Calculated properties

Formula & Symmetry & Case & Functional & Remark & Calculated band gap [eV] \\
\hline
MgZnHg$_{4}$Te$_{6}$ & #8 & - & DFT (PBEsol) & - & 0.00 \\
C$_{20}$H$_{14}$S$_{2}$ & #14 & 1 GPa & DFT-LDA & - & 1.05 \\
TiNi4Cu5 & P4/mmm & on the lattice of TiNi4Al5 & DFT (PBEsol) & - & 0.00 \\
SrCd$_{4}$Ge$_{3}$ & #123 & - & DFT (PBEsol) & - & 0.00 \\
Mn$_{3}$AlTe$_{6}$ & #6 & 1.5 GPa & DFT-LDA & - & 0.00 \\
C5H4N2O3S2 & P-1 & - & r2SCAN+D3(BJ)-ATM & - & 2.36 \\
Cr$_{2}$Fe$_{3}$Co$_{2}$ & #8 & - & r2SCAN meta-GGA & doubtful: it relaxed to a cell whose proportions differ from the given one's by over 8% & 0.00 \\
MoFe$_{3}$Te$_{4}$ & #215 & - & PBEsol+DMFT & - & 0.00 \\
Zn$_{2}$GeSn$_{3}$O$_{6}$ & #8 & - & r2SCAN meta-GGA & - & 1.20 \\
Y10CdAg & I4/mmm & - & HSE06 hybrid DFT & - & 0.00 \\
Ta2SnS4Se2 & P3m1 & - & HSE06+D3(BJ) & - & 0.00 \\
HfTe2 & P63mc & +1.6% biaxial strain in the (0001) plane & HSE12 & - & 0.45 \\
HgZn2S2Se & R3m & - & SCAN0 & - & 1.86 \\
InAl3AsPSb2 & I212121 & on the lattice of InGa3AsPSb2 & GW (G₀W₀@r2SCAN) & - & 1.79 \\
TaNb$_{2}$CN$_{2}$ & #164 & - & AM05 & - & 0.00 \\
Bi$_{3}$SbSe$_{2}$Te$_{4}$ & #6 & - & rev-vdW-DF2 & doubtful: the gap is so narrow that the bands may be crossed or inverted & 0.08 \\